DFT results

the reaction dmpd* + O* → CH3C(CH2)CHC(CH2)CH2* + OH* on Ru(10-15), dmpd: 2,4-dimethylpentadienyl by rev-vdW-DF2 (remark: not checked against measurements) → reaction energy relative to isolated adsorbed species, without coadsorbate interactions 0.33 eV
the gas-phase ligand exchange Ni(CH2CHCH2)Cp + AlH3 → NiHCp + AlH2(CH2CHCH2) by ωB97X-D3(BJ) (remark: spin-contaminated) → molar entropy of the transition structure for elementary step 1 of 2 on the singlet PES relative to the separated reactants (298 K, 1 bar) -147.0 J/(mol K), zero-point energy contribution to the transition-state enthalpy relative to the separated reactants (singlet pathway, step 1 of 2) 5.1 kJ mol⁻¹
CH₃CCH* ⟶ CH₂CCH* + H* at the Si-terminated (011) facet of IrSi (lattice constants b < a < c) by RPBE//rev-vdW-DF2 (remark: not checked against measurements) → reaction energy relative to isolated adsorbed species, without coadsorbate interactions 0.68 eV
amorphous SiO₂ surface with an OH density of 4.1 nm⁻², Mo(CO)6 adsorbed on a full inhibitor layer of HCOOH (bound by HCOOH + OH* → CHO2* + H2O; 4.1 per nm²), 1.45 nm² cell by r2SCAN+rVV10 (remark: not checked against measurements; one patch of a glass that a learned potential made; the slab has a lower form) → energy of molecular adsorption, with negative values meaning bound -0.55 eV
diamond (carbon), substitutional Cd dopant, charge +1, 3 unpaired electrons, no free-carrier scattering, 1e20 defects/cm³ by HSE06 (partly with r2SCAN force constants) + T-matrix and Boltzmann transport (remark: the same calculation in r2SCAN missed its lab check on dopants that give free carriers; leaves out scattering by the defect's spin or reorientation; from a small supercell, whose images affect the defect strongly) → phonon thermal conductivity at 300 K with mean free paths limited to 20 nm by boundary scattering 63.7 W/m-K, phonon thermal conductivity at 300 K with mean free paths limited to 100 nm by boundary scattering 176 W/m-K, phonon thermal conductivity at 300 K with mean free paths limited to 1000 nm by boundary scattering 342 W/m-K
polar orthorhombic (Pca21) ZrO2 with La on 6.25% of the cation sites and Ta on 6.25% of the cation sites, (001) film at -2% biaxial strain, one quasi-random Zr28La2Ta2O64 cell, single domain, axis 1 the long one and 3 along the polarization as counted from fluorite by DFT-LDA (remark: not checked against measurements) → piezoelectric stress coefficient e33 -1.53 C/m2, piezoelectric stress coefficient e31 -0.54 C/m2, piezoelectric stress coefficient e32 -1.62 C/m2, piezoelectric stress coefficient e15 0.05 C/m2, piezoelectric stress coefficient e24 1.12 C/m2
aqueous Si-O bond rupture in the Si(OSiH₃)₂(NH₂)-OSiH₃ cluster model of Si oxynitride with HF as the etching species, 3 further explicit waters, etchant at 1 mol/L, associative path by LC-ωPBE-D3(BJ)/SMD//B3LYP-D4 (remark: this method missed its lab check; the vibrations don't confirm a saddle) → fourth transition-state free energy with respect to infinitely separated reactants (silicon–oxygen bond cleavage, 25 °C) 13.0 kJ mol⁻¹
bare (110)-oriented tungsten surface, surface W atom (bonded to H and 10 W, and to C and Si of the adsorbate; 0.1 Å above the adsorbate-free surface's top heavy atom) beside reacted SiMe2(NMe2)2 (split into C5H15N2Si (on W) and CH3 (on W)), coverage 0.88 per nm² by r2SCAN+rVV10 (remark: other products may be lower) → W–H bond length 2.11 Å, min. W-W bond distance 2.73 Å, longest W–W bond length 3.19 Å, bond length between surface W and adsorbate C 2.67 Å, bond length between surface W and adsorbate Si 2.85 Å
bare (110)-oriented molybdenum surface, Cl atom (in ClSi; bonded to Si; one of 2 alike) of reacted Si2Cl6 (split into 2 × ClSi (on Mo) and 4 × Cl (on Mo)), coverage 0.89 per nm² by RPBE ΔSCF on r2SCAN+rVV10 geometries (remark: not checked against measurements; other products may be lower) → ΔE_B(Cl 2p3/2) relative to Si-bonded Cl in Si₂Cl₆ gas with the surface's pre-adsorption work function added -2.88 eV
freestanding (110)-oriented rutile TiO₂ (P42/mnm) film 4 cation layers thick, 2×1 cell, with 1 NH3 taken up on each face per 38 Å² cell by r2SCAN+rVV10 (remark: not checked against measurements) → mean QTAIM charge of the cations in cation plane 1 from the surface (top and bottom averaged) 2.32 e, mean QTAIM charge of the cations in cation plane 2 from the surface (top and bottom averaged) 2.35 e
w-AlN:Sc with Sc at 33.3% of cation sites, (0001) film at +2% biaxial strain, one quasi-random Al32Sc16N48 cell, uniform polarization reversal through the layered hexagonal structure by DFT (PBEsol) (remark: the same calculation in r2SCAN+rVV10 missed its lab check; real films switch at far lower fields) → forward-switching intrinsic E_c, from the steepest gradient of the energy–polarization path 10.0 MV/cm, intrinsic coercive field for backward switching, from the steepest slope of the energy path 9.9 MV/cm
SiFN(CH₃)₂* → SiN(CH₃)₂* + F* on C49 TiSi₂(021) (Si-terminated, a < c < b setting) by rev-vdW-DF2 (remark: not checked against measurements) → reaction energy relative to isolated adsorbed species, without coadsorbate interactions -0.07 eV
F atom loss from gaseous BF₂(NH₂) to form BF(NH₂) by PBE0-D3(BJ)//ωB97X-D3(BJ) (remark: not checked against measurements) → bond cleavage energy at 0 K 7.10 eV
amorphous 5:1:3 indium-gallium-zinc oxide, O atom (bonded to 2 In and 2 Zn; 3.86 Å from the defect) at interstitial H (charge +1; as a hydroxyl; nearest metals Zn at 2.4 Å, In at 2.5 Å, In at 2.8 Å, In at 3.0 Å and In at 3.1 Å) by r2SCAN meta-GGA (remark: such values missed their lab check; a learned potential made the glass) → ¹⁷O quadrupole coupling C_Q (eQV_zz/h) -1.28 MHz, electric-field-gradient (EFG) asymmetry η 0.77
4H-carborundum [#186], vacancy–B defect pair (V(Si)–B(Si)), on the hexagonal site of Si and the hexagonal site of Si, net spin 1 μB at charge 0 and 0 μB at charge -1 by DD-r2SCAN (remark: the same atoms are lower as another defect; may be a broken-symmetry spin state; the spin is unsure; from an extrapolated curve; such barriers missed their lab check, and real ones can be far lower) → classical thermal barrier for electron capture from the 1D configuration-coordinate model, starting charge state 0 0.78 eV
sinoite (disilicon dinitride oxide), substitutional Zr on the Si site by r2SCAN meta-GGA → net atomic charge of Zr from Bader analysis, defect charge state 0 2.46 e, net atomic charge of Zr from Bader analysis, defect charge state -2 2.16 e
free-standing (100) slab of antipolar orthorhombic (Pbca) HfO₂ with 6 cation layers, indexed on a 10.0 × 5.2 × 5.0 Å cell, with 1 H2O taken up on each face per 26 Å² cell by HSE06 on r2SCAN+rVV10 geometries (remark: not checked against measurements; sensitive to the arrangement of H; the k-mesh can miss a band edge) → E_vac − E_VBM averaged over both surfaces 7.61 eV, electron affinity averaged over both surfaces 1.69 eV, calculated bandgap (counting any surface states) 5.92 eV
corundum (aluminium oxide), Si–C defect pair (Si(Al)–C(O)), charge -1, C1 symmetry, local vibrational mode: the 2nd highest of 2 by PBEsol at r2SCAN's lattice (remark: its lab check passed, but had no case like this) → vibrational frequency in the harmonic approximation 941 1/cm
one Fe atom on free-standing graphene with a divacancy whose 4 rim atoms are replaced by N, where it lands by r2SCAN+rVV10 (remark: this method missed its lab check) → normal distance to the central plane of the 2D layer 0.01 Å
θ-CuAl₂ symmetric tilt grain boundary (112)[11̄0] with substitutional Ti on Al sites, 1.21 solute atoms per nm² by LAK + Landauer transport (remark: the same calculation in r2SCAN missed its lab check on pure metals' clean boundaries; may include another fault beside the boundary; a lower structure may exist; may not be converged) → excess specific resistance relative to the clean boundary 0.237 fΩ m², area-specific resistance 0.849 fΩ m², average electron reflection coefficient 45.3 %, Landauer–Büttiker conductance per unit area 0.5332 ×10¹⁵ S/m²
In-doped Ge (Fd-3m, 3.4×10²⁰ cm⁻³, 0.781 at.% substitutional In), periodic array of neutral dopants, at the undoped r2SCAN lattice, no spin-orbit coupling, conduction band edge taken at L by TASK on r2SCAN geometries (remark: not checked against measurements) → number of mobile holes per impurity atom 1
aluminium [#225], O atoms randomly occupying interstitial sites, 2.9 per 100 lattice sites by r2SCAN on PBEsol geometries → Fermi-level DOS per atom 0.36 states/(eV atom)
beta-trisilicon tetranitride, Si self-interstitial, net spin 1 μB at charge +1 and 0 μB at charge 0 by HISS (remark: the spin is unsure) → offset ΔQ of the potential energy curve minima for charge states +1 and 0 3.42 amu^½ Å, maximum atomic displacement between charge states +1 and 0 0.47 Å
Pca2₁ Hf₀.₅Zr₀.₅O₂ with 6.25% Al on cation sites, compensated by vacancies on 1.56% of O sites, (111) film at +1% biaxial strain, one quasi-random Hf15Zr15Al2O63 cell, uniform polarization reversal with oxygen crossing the cation planes, through Pbcm by DFT-LDA (remark: not checked against measurements) → polarisation switching barrier 148.3 meV per formula unit, end-point energy difference of the switching path (final minus initial) at fixed dopant arrangement 14.6 meV per formula unit, P_s along c (ΔP/2) 72.4 μC cm⁻²